Crystal	Symmetry	System	Method	Remark	Result
orthorhombic Gd<sub>3</sub>B<sub>2</sub>N<sub>4</sub>	Immm	-	r2SCAN meta-GGA	-	G-modulus 102 GPa; Young's modulus 254 GPa
tetragonal La<sub>2</sub>Pt<sub>2</sub>Bi	P4/mbm	-	r2SCAN meta-GGA	-	density 11.41 g/cc; cohesion energy 5.49 eV/atom; DOS at E<sub>F</sub> 0.51 per eV per atom
orthorhombic Sr<sub>2</sub>IrSi	Pnma	-	r2SCAN meta-GGA	-	E<sub>f</sub> -0.57 eV/atom
ScCoSn	Pnma	(101) surface	r2SCAN meta-GGA	on (101), next to Co and Sc	dissociative chemisorption energy of CH<sub>4</sub> with fragments on neighbouring sites at the r²SCAN level -0.16 eV
Bi3SeBr7	P3m1	-	HSE06 hybrid DFT	-	calculated smallest direct gap 3.08 eV
tetragonal Ti<sub>2</sub>ReRu	P4/mmm	-	r2SCAN meta-GGA	-	G-modulus 93 GPa; Young's modulus 247 GPa
orthorhombic Sn<sub>2</sub>Te<sub>3</sub>O<sub>8</sub>	Cmcm	-	r2SCAN meta-GGA	-	density 5.62 g/cc; decomposition energy (negative if stable) 231 meV atom⁻¹; cohesion energy 3.90 eV/atom
orthorhombic CsGaP	Immm	-	r2SCAN+rVV10	-	E<sub>f</sub> -0.50 eV/atom
Pr2HoSi2	P4/mbm	-	r2SCAN meta-GGA	4f moments left out; the magnetic order is undecided	net spin moment 0.09 μB/atom
columbite-type magnesium metavanadate	-	interstitial Li atom (Li<sub>i</sub>)	r2SCAN meta-GGA	-	binding energy (BE) of one additional Li atom 1.98 eV; voltage for inserting one lithium atom 1.98 V; effective volume of one added lithium atom 5.3 Å3; change in total magnetization of the cell upon insertion of one Li atom 1 μB
triclinic CoIn<sub>3</sub>Al<sub>8</sub>Sb<sub>12</sub>	P1	(101) surface plane	r2SCAN+rVV10	-	specific surface energy 0.70 J/m2
Cd7Pb2	R-3m	-	r2SCAN meta-GGA	-	G-modulus 14 GPa; Young's modulus 39 GPa
orthorhombic Y<sub>2</sub>MnS<sub>4</sub>	Cmc2<sub>1</sub>	-	r2SCAN+rVV10	-	E<sub>f</sub> -2.02 eV/atom
orthorhombic AgHg<sub>2</sub>AlS<sub>4</sub>	Pmn2<sub>1</sub>	-	HSE06 hybrid DFT	-	E<sub>f</sub> -0.57 eV/atom
ScB12	Fm-3m	(211) surface	r2SCAN+rVV10	-	specific surface energy 3.23 J/m2
Y2Mn2Co15	R-3m	-	r2SCAN meta-GGA	-	G-modulus 64 GPa; Young's modulus 168 GPa
monoclinic Y<sub>6</sub>SbS<sub>4</sub>	C2/m	-	r2SCAN meta-GGA	-	weighted surface energy of the Wulff shape 0.68 J/m2; area fraction of the dominant facet family in the Wulff shape 67 %; flatness of the equilibrium crystal shape 1.014; particle elongation (Gibbs–Wulff construction) 1.02; ECS sphericity 0.81; formation energy of a 5 nm nanoparticle -1.721 eV/atom
triclinic PbMg<sub>8</sub>Cd<sub>7</sub>O<sub>16</sub>	P-1	-	r2SCANh	-	calculated band gap including spin-orbit coupling 2.27 eV; density 6.60 g/cc; decomposition energy (negative if stable) 109 meV atom⁻¹
tetragonal CdZnS<sub>2</sub>	P-4m2	(112) surface plane	r2SCAN meta-GGA	-	ionization potential 6.26 eV
monoclinic Ca<sub>2</sub>BiScO<sub>6</sub>	P2<sub>1</sub>/c	-	r2SCAN+rVV10	-	G-modulus 81 GPa; Young's modulus 207 GPa
monoclinic Zr<sub>4</sub>Cd<sub>2</sub>O	C2/m	(40-3) surface plane	r2SCAN meta-GGA	-	specific surface energy 1.51 J/m2
tetragonal Ag<sub>2</sub>MgGeTe<sub>4</sub>	I-42m	(116) surface plane	r2SCAN+rVV10	perhaps lowered by a distortion	specific surface energy 0.46 J/m2
monoclinic CdZn<sub>2</sub>S<sub>3</sub>	Cc	Zn vacancy (VZn)	the study of a defect (r2SCAN, against HSE06's band edges, with one trapped carrier's self-interaction removed)	-	defect formation energy E<sub>f</sub> (E<sub>F</sub> at midgap, most favorable chemical potentials) 1.62 eV
tetragonal CuZn<sub>2</sub>AlSe<sub>4</sub>	I-42m	interstitial Na atom (Na<sub>i</sub>)	the study of a defect (r2SCAN, against HSE06's band edges)	-	defect formation energy E<sub>f</sub> (E<sub>F</sub> at midgap, most favorable chemical potentials) 2.03 eV; midgap interstitial formation energy E<sub>form</sub> relative to the elemental phase 0.14 eV